Crystal, Space group, Case, Functional, Remark, Result
AlGaNp, P6/mmm, P6/mmm order with 40% unlike pairs, PBEsol+SOC, -, "density of states within about 0.4 eV of the Fermi level 1.354 states/eV per atom; largest spin moment on one atom 3.057 μB; largest orbital moment on one atom, in size 2.430 μB; energy relative to the P6/mmm order with 20% unlike pairs -0.486 meV/atom"
CoFeTa2Zr2, P4212, -, PBEsol+SOC, -, density of states within about 0.4 eV of the Fermi level 1.168 states/eV per atom
GePb11, P31m, -, DFT (LDA), -, density of states within about 0.4 eV of the Fermi level 0.419 states/eV per atom
Hf3TaSiGe, Aem2, -, optB86b-vdW, -, density of states within about 0.4 eV of the Fermi level 0.419 states/eV per atom
Ca2O8Ta3, C2/m, -, DFT (r2SCAN), -, density of states within about 0.4 eV of the Fermi level 0.239 states/eV per atom
In7N2P2Sb3, R3m, -, WC, -, density of states within about 0.4 eV of the Fermi level 0.137 states/eV per atom
KPb3, R-3m, -, WC, doubtful, density of states within about 0.4 eV of the Fermi level 0.507 states/eV per atom
C5GeSi4Sn2, Pmm2, at 5 GPa, HISS, -, density of states within about 0.4 eV of the Fermi level 0.024 states/eV per atom